{"formula": "tetragonal RhPb₂", "sg": "I4/mcm, no. 140", "xc": "r²SCAN", "DOS at the Fermi level [per eV per atom]": 0.49}
{"formula": "monoclinic Rh₂Te₂IBr", "sg": "Cm, no. 8", "xc": "r2SCAN+rVV10", "V_zz(I) [×10²¹ V/m²]": 15.8, "η_Q(I)": 0.24, "magnitude of the I quadrupole coupling constant [MHz]": 262, "highest NQR transition frequency for I [MHz]": 77.7, "V_zz(Br) [×10²¹ V/m²]": 8.86, "η_Q(Br)": 0.31}
{"formula": "mawsonite (Cu₆Fe₂SnS₈)", "xc": "r²SCAN", "effective mass of electrons [m0]": 3.70}
{"formula": "monoclinic RbKGeSeS₂", "sg": "C2/m, no. 12", "xc": "r2SCAN+rVV10", "hole mass along the b-axis [m0]": 1.3, "hole effective mass at 3° from the normal to the ab plane [m0]": 1.7, "hole mass 3° off the a-axis [m0]": 6.2}